Simulation summary

Within LAK, RuCuAl3 (space group I4mm) is found to have a DOS within ~0.4 eV of E_F of 0.246 states/eV per atom.
Within rMS-RPBEl, Au3GaAl2 (space group P2_1/m) is found to have a DOS within ~0.4 eV of E_F of 0.265 states/eV per atom.
Within DFT (r2SCAN), the point defect F_O (3-fold site) in MgRh2BiO6 (space group R3) (1 in every 24 substituted) is found to have a DOS within ~0.4 eV of E_F of 0.269 states/eV per atom.
A neutral Sb vacancy in La5Sb3Br (space group P63/mcm) (36-atom cell) was studied in optB88-vdW, where its DOS within ~0.4 eV of E_F equals 0.798 states/eV per atom.